Q: What does DFT (r2SCAN) give for Zr2Ti2Ru3N7 in R3m (-0.5% biaxial strain in the (0001) plane)?
A: The volume per atom is 10 A^3/atom.

Q: What does HSE06+D3(BJ) give for trigonal SnTiPtSe$_{6}$ in P$\bar{3}$1c?
A: The calculated band gap is 0.7 eV.